DFT results

Calculations on a random O atom in amorphous phase of In-Ga-Zn-O with 3:1:1 cation stoichiometry (without defects) with r2SCAN with half a core hole (remark: such values missed their lab check; a learned potential made the glass) yield an onset energy E_onset of the O K absorption edge at 0.25 Mb (average of the 5 sites with a first coordination shell of 3 In, 1 eV broadening, calibrated against the measured ZnO peak) of 530.98 eV, a mean O K-edge absorption threshold energy over the 7 sites coordinated to 3 In and 1 Ga (defined at 0.25 Mb, 1 eV broadening, energy axis calibrated on the measured ZnO peak) of 531.83 eV, an onset energy E_onset of the O K absorption edge at 0.25 Mb (average of the 4 sites with a first coordination shell of 4 In, 1 eV broadening, calibrated against the measured ZnO peak) of 531.48 eV, an E_centroid (O K-edge XAS, 528–548 eV, 1 eV broadening, calibrated to expt. ZnO peak, avg. of 32 sites) of 538.60 eV, a center of gravity of the O K-edge absorption spectrum between 528 and 548 eV (broadened by 1 eV, calibrated against the measured peak of ZnO, lowest of 32 sites) of 537.95 eV and a centroid energy Ec of the O K-edge X-ray absorption spectrum (integration window 528–548 eV, 1 eV broadening, measured ZnO peak as energy calibrant, largest value for 32 sites) of 539.13 eV. With rev-vdW-DF2//r2SCAN+rVV10, we obtain for the reaction Mo(C6H6)2 → C12H11Mo* + H* (by C-H scission) at a full inhibitor layer of aniline (bound by aniline → C6H6N* + ½ H2; 2.0 per nm²), less one molecule per cell, on W (110), bare (lateral cell area: 1.48 nm²) (remark: not checked against measurements; an unconfirmed saddle) an activation barrier relative to the adsorbed state of 0.08 eV. Calculations on a tungsten adatom on copper (100) with r2SCAN+rVV10 (remark: functionals disagree on its spin) yield an energy change on exchange with a top-layer atom of -1.316 eV. Calculations on an O atom (bonded to 2 In and 1 Ga; 3.93 Å from the defect) at an O vacancy (charge 0; the missing O was bonded to 2 In and 2 Ga; nearest metals Ga at 1.8 Å, In at 1.8 Å, Ga at 2.2 Å, In at 2.8 Å and Ga at 3.5 Å) in amorphous InGaO_x (In/Ga = 1/2) with HSE06 on r2SCAN geometries (remark: such values missed their lab check; a learned potential made the glass; includes a lasting rearrangement of the glass) yield a C_Q (e²qQ/h) of ¹⁷O of 6.29 MHz. With PBEsol on r2SCAN+rVV10 geometries, we obtain for the anatase polymorph of TiO2 with 1 O-site vacancy and substitution of 2 Ti by Gd per 12 formula units (most favorable arrangement found, P1 symmetry, no external stress, a ≤ b in the ideal anatase frame) (remark: not checked against measurements; the anatase cell is partly reconstructed) an average oxygen Born charge along a of -2.79 e, an average Z*bb(O) of -2.62 e and a Born effective charge along c averaged over all O ions of -2.80 e. Calculations on the gas-phase reaction GaMe2(NHEt) → GaHMe2 + HN=CHMe with r2SCAN-D4//PBE0-D3(BJ) (remark: not checked against measurements) yield a reaction enthalpy ΔHr at T = 298 K of 141.1 kJ/mol. With PBEsol on r2SCAN+rVV10 geometries, we obtain for perovskite BaTiO3 ((001) film at +2% biaxial strain, space group Amm2, pseudocubic axes a ≤ b) (remark: not checked against measurements) an average oxygen Born charge along a of -2.78 e, an average Z*bb(O) of -2.78 e and a Born effective charge along c averaged over all O ions of -3.18 e. With DFT-HSE06, we obtain for a Ge vacancy near the interface of SiO2 on relaxed Si0.75Ge0.25(001) (7.9 Å into the Si0.75Ge0.25 from interface 1, at a site bonded to 1 Ge + 3 Si) (remark: one site in one model; this method missed its lab check) an effective electron correlation energy, U_eff, of the defect in charge state +1 of 0.40 eV and an effective electron correlation energy, U_eff, of the defect in charge state 0 of 0.31 eV. Calculations on polar orthorhombic (Pca21) ZrO2 with La on 6.25% of the cation sites and compensating vacancies on 1.56% of the O sites (stress-free, single Zr30La2O63 special quasirandom structure, collective polarization reversal through the nonpolar tetragonal intermediate) with DFT-PBEsol (remark: not checked against measurements) yield a polarization switching barrier of 43.0 meV per formula unit, an energy of the switched state relative to the initial state, with the dopant sites unchanged of 35.6 meV per formula unit and a Ps along c (ΔP/2) of 46.2 μC/cm2. Calculations on Ag on Cu's site in amorphous Cu50Zr50 (mean over sites) with PBEsol on r2SCAN geometries (remark: not checked against measurements; a learned potential made the glass) yield an energy of substitution with Ag and Cu chemical potentials taken from the bulk elements of 0.47 eV. With ωB97M-V//ωB97X-D3(BJ), we obtain for gas-phase abstraction from ReCl5 by atomic hydrogen to form ReCl4 and HCl (remark: this method missed its lab check on activation energies; strong spin-orbit coupling is left out) a 298 K activation enthalpy along the spin-quartet route from the free reactants of 33.5 kJ/mol. With DFT-PBEsol, we obtain for a random distribution of interstitial boron in Al in Fm-3m, No. 225 (concentration of 2.9 per 100 host sites) a density of states at the Fermi level of 0.40 states/(eV atom). Calculations on a Ga atom (neighbours O at 1.80, 1.85 and 1.86 Å; nearest metal In at 2.95 Å; 1.65 Å from the defect) with the most spin in its sphere at an O vacancy (charge +1; the missing O was bonded to 2 In and 1 Ga; nearest metals Ga at 1.7 Å, In at 1.9 Å, In at 2.7 Å, Ga at 3.1 Å and Ga at 3.2 Å) in amorphous InGaO_x (In/Ga = 1/1) with HSE06 on r2SCAN geometries (remark: a learned potential made the glass; this form is never the stable one in HSE06) yield a s contribution to the local spin moment in the PAW sphere of 0.071 electrons, a np↑ − np↓ within the atomic PAW sphere of 0.096 electrons and a d-orbital spin population in the atom's PAW sphere of 0.012 electrons. With r2SCAN-D4//PBE0-D3(BJ), we obtain for the gas-phase reaction Nb(NMe2)5 + H2O → Nb(NMe2)4(OH) + HNMe2 (remark: not checked against measurements) a reaction enthalpy ΔHr at T = 298 K of -48.6 kJ/mol. Calculations on an H atom (neighbours Zn at 1.57 Å (which has 2 O), In at 2.08 Å (4 O); nearest O at 2.75 and 2.81 Å) at an O vacancy holding one H (charge 0; as H on metal; the missing O was bonded to 1 In and 2 Zn; nearest metals Zn at 1.8 Å, In at 1.9 Å, Zn at 2.1 Å, Zn at 2.5 Å and Zn at 3.2 Å) in low-density amorphous InGaZnO4 (5.24 g/cm³) with HSE06 on r2SCAN geometries (remark: a learned potential made the glass; this form is never the stable one in HSE06) yield a s contribution to the local spin moment in the PAW sphere of 0.001 electrons. With r2SCAN+rVV10, we obtain for the band of the twist of CH2 bonded to C and Si (mixed with the rock of CH3 bonded to C; the higher in wavenumber of 2 such; one mode per cell) at the reacting site after the step O-H* + Si(nPr)Cl3 → O-Si(nPr)Cl2* + HCl on α-cristobalite SiO2(101) surface with 4.9 single silanol groups per nm² (lateral cell size 1.6 nm²) (remark: such values missed their lab check in r2SCAN+rVV10; the product may have lower forms) a harmonic frequency ω of 1233 cm^-1 and a harmonic vibrational frequency upon H-to-D isotopic substitution of 1002 cm^-1. With rev-vdW-DF2//r2SCAN+rVV10, we obtain for the reaction WF6 → WF5* + F* on bare TiN(100) (1.16 nm² cell) (remark: not checked against measurements; the path was followed in a higher electronic state) an energy of the adsorbed products relative to the separated reactants of -4.08 eV. Calculations on the reaction Al(C2H5)3* → Al(C2H5)2* + C2H5* on Al/Co-terminated CoAl(110) with optB88-vdW//rev-vdW-DF2 (remark: the same calculation in rev-vdW-DF2 missed its lab check; no saddle, as the path falls straight to the products; the top lies below the separated reactants or products) yield a maximum energy along the proposed reaction path, relative to the adsorbed reactant of -0.03 eV and a top of the proposed energy profile, with the gas-phase reactant as the zero of energy of -1.71 eV. With transition-state theory on rev-vdW-DF2//r2SCAN+rVV10, we obtain for the reaction H* + H* → H2(g) (recombinative desorption) at neighbouring atoms of two dimers in one row (Ge-H and Ge-H) on otherwise adsorbate-free Si0.5Ge0.5(001) 2×1 surface, epitaxially strained to Si (−2.0%) (2.36 nm² slab cell) (remark: r2SCAN+rVV10 missed its lab check on barriers; a state with two lone dangling bonds may have a lower, spin-polarized form; one random arrangement of the alloy) a log10(k/s⁻¹) at 400 °C of 5.0, a log10(k/s⁻¹) at 600 °C of 6.9, a log10(k/s⁻¹) at 800 °C of 8.1 and a log10(k/s⁻¹) at 1000 °C of 8.9. Calculations on gaseous CH3CHNH (10 Pa in a N2 background of 100 Pa) with unimolecular rate theory on ωB97M-V//PBE0-D3(BJ) (remark: this method missed its lab check on main-group rates; faster routes may be missing) yield a log10 of an upper bound on the total one-step unimolecular decomposition rate in s⁻¹ at 100 °C of -35.6, a log10 of an upper bound on the total one-step unimolecular decomposition rate in s⁻¹ at 200 °C of -24.5, a log10 of an upper bound on the total one-step unimolecular decomposition rate in s⁻¹ at 300 °C of -17.3, a log10 of an upper bound on the total one-step unimolecular decomposition rate in s⁻¹ at 400 °C of -12.3 and a lower bound on decomposition temperature T_dec, defined by a total one-step unimolecular rate of 0.01 s⁻¹ of 800 °C. With DD-PBE0 on HSE06 geometries, we obtain for C on O's site next to a vacancy of O in β-Ga2O3 in C2/m (charge +1, spin 1/2, on the O site with 3 Ga at a mean 1.91 Å and the O site with 4 Ga at a mean 2.01 Å, about Cs symmetry, nucleus: Ga with 3 O at 1.87 to 1.89 Å and 1 C at 1.94 Å, 1.94 Å from the atom with the most spin) (remark: this charge is never the stable one) a ⁶⁹Ga nuclear quadrupole coupling eQV_zz/h of -40.9 MHz and a spin-up minus spin-down electron count in the atom's Voronoi cell of 0.018 electrons. With DFT-r2SCAN, we obtain for a Zn atom (bonded to 4 O; 3.09 Å from the defect) at an O vacancy holding one H (charge +1; as H on metal; the missing O was bonded to 3 In; nearest metals In at 2.0 Å, In at 2.3 Å, In at 2.5 Å, Zn at 3.6 Å and In at 3.7 Å) in amorphous phase of In-Ga-Zn-O with 3:1:2 cation stoichiometry (remark: such values missed their lab check; a learned potential made the glass; the sign means little, as η is near 1) a ⁶⁷Zn quadrupole coupling constant (C_Q) of 22.4 MHz and a quadrupolar asymmetry parameter ηQ of 0.97. With LAK ΔSCF on r2SCAN geometries, we obtain for an O atom (bonded to 3 Al at 1.72 to 1.82 Å; 2.4 Å from the defect's centre; 3.5 Å into the amorphous Al2O3 from the electrode's outer plane) at an O vacancy (3.9 Å into the amorphous Al2O3 from the electrode's outer plane) in a stack of sandwich of non-crystalline Al2O3 between molybdenum (110) slabs enriched in oxygen by 6.2 atoms per nm² (remark: atoms' shifts narrowly missed their lab check; one small model of the interface; the stack has a lower, rebuilt form; includes a wider rearrangement of the stack) an O 1s CLS vs. the same atom with the defect absent of 0.97 eV. Calculations on gaseous ReO(OMe) (name: methoxooxorhenium) with B2GP-PLYP-D3(BJ)//ωB97X-D3(BJ) (remark: not checked against measurements) yield an IE_v of 8.10 eV, an adiabatic ionisation energy of 8.00 eV, a vertical first electron affinity of 1.41 eV, an EA_adiab of 1.64 eV and a first VDE of the corresponding monoanion of 1.83 eV.